{"compound": "Zn3NiO4", "space_group": "Cmmm", "method": "PBEsol", "remark": "not the ground state; doubtful", "directionally averaged hole effective mass (harmonic mean) [mₑ]": 0.905}
{"compound": "SrScAgSeTe2", "space_group": "Cmcm, No. 63", "method": "PBEsol", "directionally averaged hole effective mass (harmonic mean) [mₑ]": 0.256, "polycrystalline shear modulus in the Voigt-Reuss-Hill approximation [GPa]": 26.55, "Hill Young's modulus EH [GPa]": 67.46, "VRH Poisson's ratio": 0.271, "longitudinal sound velocity vl (polycrystalline) [km s⁻¹]": 3.721}
{"compound": "NaLi3S4", "space_group": "C222", "method": "vdW-DF3-opt1", "directionally averaged hole effective mass (harmonic mean) [mₑ]": 0.748}
{"compound": "hafnium germanate", "space_group": "I4_1/amd, No. 141", "method": "PBEsol", "directionally averaged hole effective mass (harmonic mean) [mₑ]": 2.378, "polycrystalline shear modulus in the Voigt-Reuss-Hill approximation [GPa]": 89.65, "Hill Young's modulus EH [GPa]": 235.8, "C11 [GPa]": 374.7, "C12 [GPa]": 80.58}
{"compound": "Ca3MgF8", "space_group": "Pm-3m, No. 221", "method": "rSCAN", "directionally averaged hole effective mass (harmonic mean) [mₑ]": 2.035}
{"compound": "ordered Bi2Se0.5STe1.5", "space_group": "Pm, No. 6", "method": "rev-vdW-DF2", "remark": "doubtful: the gap is so narrow that the bands may be inverted", "directionally averaged hole effective mass (harmonic mean) [mₑ]": 0.299}
{"compound": "CdBiS2Cl", "space_group": "C2/m, No. 12", "method": "r²SCAN+D3(BJ)", "directionally averaged hole effective mass (harmonic mean) [mₑ]": 0.935}
{"compound": "Mg4MoW3N8", "space_group": "Imm2", "method": "PBEsol", "directionally averaged hole effective mass (harmonic mean) [mₑ]": 0.381, "energy of mixing ΔE_mix (reference states: MgMoN2 and MgWN2, both in space group P63/mmc) [meV/atom]": -1.605}
{"compound": "MgLiCuSiSTe3", "space_group": "P1, No. 1", "method": "PBEsol", "directionally averaged hole effective mass (harmonic mean) [mₑ]": 0.404, "polycrystalline shear modulus in the Voigt-Reuss-Hill approximation [GPa]": 16.87, "Hill Young's modulus EH [GPa]": 44.91, "largest normal-mode wavenumber at the simulation cell's Brillouin-zone center [cm^-1]": 445.3, "energy of mixing ΔE_mix (reference states: MgCu2SiSTe3 and MgLi2SiSTe3, both in space group Cm) [meV/atom]": 1.003, "VRH Poisson's ratio": 0.331}
{"compound": "Ta2NbVO10", "space_group": "P-4m2, No. 115", "method": "TPSS", "remark": "doubtful", "directionally averaged hole effective mass (harmonic mean) [mₑ]": 1.661}
{"compound": "lithium azide", "space_group": "C2/m, No. 12", "method": "r2SCAN", "remark": "doubtful", "directionally averaged hole effective mass (harmonic mean) [mₑ]": 1.861}
{"compound": "ordered Li2CdSiSe0.5S2.5Te", "space_group": "P1, No. 1", "method": "LDA", "directionally averaged hole effective mass (harmonic mean) [mₑ]": 0.920}